Calculated properties

Sm5Tl4 (space group I4/mmm) / r2SCAN / G-modulus: 21 GPa / Young modulus: 56 GPa
tetragonal TaNbO4 (space group I41/a, no. 88) / r2SCAN / G-modulus: 95 GPa / Young modulus: 252 GPa
delafossite CuRhO2 / r2SCAN / G-modulus: 49 GPa / Young modulus: 134 GPa
cubic SmAg4Cd (space group F-43m, no. 216) / r2SCAN / G-modulus: 35 GPa / Young modulus: 93 GPa
Ho6WO12 (space group R-3) / r2SCAN / G-modulus: 76 GPa / Young modulus: 198 GPa
tetragonal Ba2YFe3O8 (space group P4/mmm, no. 123) / r2SCAN / G-modulus: 73 GPa / Young modulus: 188 GPa
orthorhombic ScHf4N6 (space group Cmcm, no. 63) / r2SCAN / G-modulus: 124 GPa / Young modulus: 316 GPa
tetragonal HgCd4Te5 (space group I-4, no. 82) / r2SCAN+rVV10 / G-modulus: 14 GPa / Young modulus: 37 GPa
monoclinic Ba4Ti6Si4O25 (space group C2/m, no. 12) / r2SCAN+U / G-modulus: 56 GPa / Young modulus: 146 GPa
orthorhombic Er2Co2Sn (space group Cmmm, no. 65) / r2SCAN / G-modulus: 44 GPa / Young modulus: 113 GPa
tetragonal ZrVGe (space group P4/nmm, no. 129) / r2SCAN / G-modulus: 82 GPa / Young modulus: 206 GPa
tetragonal Mn6GaSnC2 (space group P4/mmm, no. 123) / r2SCAN / G-modulus: 65 GPa / Young modulus: 161 GPa